First-principles data

## zinc-blende AlP (F4̄3m), aluminum-site magnesium, under the most favourable growth conditions for the dopant, Δμ_Mg = -1.25 eV and Δμ_Al = -1.31 eV relative to the elemental phases
r2SCAN with HSE06 band edges results
remark: not checked against measurements
charge-state +1 formation energy (EF at the VB maximum): 2.35 eV
charge-state 0 formation energy (EF at the VB maximum): 1.48 eV
charge-state -1 formation energy (EF at the VB maximum): 1.97 eV
formation energy with the Fermi level at midgap: 0.83 eV

## the gas-phase reaction HMe-amd → CH3NCCH2 + CH3NH2, HMe-amd: N,N'-dimethylacetamidine
r2SCAN-D4//PBE0-D3(BJ) results
remark: the same calculation in ωB97M-V missed its lab check on main-group barriers
activation enthalpy ΔH‡ at 298 K, one step: 297.8 kJ/mol

## (OH + H)/Ge(100)-(2×1) with one pair on every dimer and all pairs oriented alike along the row, band of the Ge-O stretch of OH bonded to Ge (one mode per cell) at the reacting site after the step O-H* + Hf(NEtMe)4 → O-Hf(NEtMe)3* + HNEtMe, 1.3 nm² supercell
rev-vdW-DF2 results
remark: the product may have lower forms
band position (harmonic approximation): 629 cm-1

## β-Si3N4(0001) with 6.0 OH and 6.0 NH per nm², reaction AcOH → OAc* + H* (by O-H scission, opening one of the surface's Si-N bonds; AcOH = acetic acid), 1.50 nm² cell
HSE06-D3(BJ)//r2SCAN+rVV10 results
remark: not checked against measurements; the slab has a lower form
energy of the adsorbed products relative to the separated reactants: 0.79 eV